Computed values

Nb2MoRu in Fm-3m, W replacing Mo, 1 in 8 by rMS-RPBEl -> DOS within ~0.4 eV of E_F 0.484 states/eV per atom
Sn3Te in P4/mmm, I replacing Te, 1 in 8 by WC -> DOS within ~0.4 eV of E_F 0.471 states/eV per atom
B3AlSb3As in Pmm2 by GGA-PBEsol -> V/N 19.2 Å^3/atom
Rb2AgLiTe2 in P-4m2 by GGA-PBEsol -> V/N 31.4 Å^3/atom
Y3IrNi2Al3 in P-62m, (10-10) surface, 12.1 Å film by BLYP (remark: doubtful: it includes the strain energy of another functional's geometry) -> surface energy σ 1.26 J/m2
K2SnBr4(100) slab in C2/m, 6.2 Å film by N12 (remark: doubtful: it includes the strain energy of another functional's geometry) -> surface energy σ 0.11 J/m2
AuCuIn4 in P4/mmm, (101) surface, 7.4 Å film by HSE (remark: doubtful) -> DOS within ~0.2 eV of E_F 0.420 states/eV per atom
TaNb2WC4 in R3m, (11-20) surface, 6.3 Å film by HSEsol -> calculated band gap 0.00 eV
InGa3Se4 in Cm, sheet, 1 layer by SevenNet-l3i5+D3(BJ) (machine-learned potential) -> formation energy per atom -0.47 eV atom⁻¹
MgCd2HgTe4 in P3m1 by r²SCAN -> cell parameter a 4.624 Å, cell length c 15.11 Å
WAs2 in C2/m, Mn replacing W, 1 in 12 by PET-OMat-S (machine-learned potential) -> substitution energy 0.05 eV
Zn2SeTe in Pmm2, P replacing Se (site 2 of 2), 1 in 6 by r²SCAN -> substitution energy 1.83 eV
LiGeBiTe3 in P3m1, neutral Li vacancy defect, 24-atom cell, from the pure elements by GGA-PBEsol -> ΔE_f 1.79 eV
MgLaRhGe2 in I-4m2, Ba replacing La, 1 in 5 by r2SCAN+SOC -> substitution energy 1.59 eV
BaY4In5 in P4/mmm by GGA-PBEsol -> frequency of the lowest Γ-point optical mode (negative values denote imaginary frequencies) 40.95 1/cm
WNi2, film, in (110) orientation,, about 11 Å thick ({111} on the underlying cubic axes), with Pd for the outermost Ni by AM05 -> work function Φ 5.15 eV
ZnSiO3 ilmenite, Pt replacing Zn, 12.5% Pt by MVS -> total spin magnetic moment of the cell 2.018 μ_B, maximum spin magnetic moment on a single atom 1.527 μ_B
CsZnTlF4 in Fmm2 by r²SCAN -> calculated band gap 4.64 eV
LaRu2Ga2B in P4/mmm, Cd substituting for Ga, 1 in 8 by r2SCAN+SOC (remark: doubtful: it includes the strain energy of another functional's geometry) -> substitution energy 1.24 eV
LaAt3, Se substituting for At (2-fold site) in a sheet, 1 in 24 by GGA-PBEsol (remark: doubtful) -> work function Φ 5.37 eV
MnCo2Al in P4/mmm, Si replacing Al, 1 in 8 by HSE (remark: doubtful: it includes the strain energy of another functional's geometry) -> substitution energy -0.64 eV
Pb2SSe in P4/mmm, neutral Se vacancy defect, 32-atom cell by DFT-LDA -> calculated E_gap (HOMO-LUMO) 0.000 eV
Nb2Sn4S6Se5Cl in P3m1, far pair by r²SCAN (remark: doubtful: it includes the strain energy of another functional's geometry) -> binding energy E_b of the defect pair (negative for attraction) 0.293 eV
InGa3PAs3(010) slab in P1, 4.0 Å film by HSEsol -> calculated smallest valence-to-conduction band gap at the same k-point 2.488 eV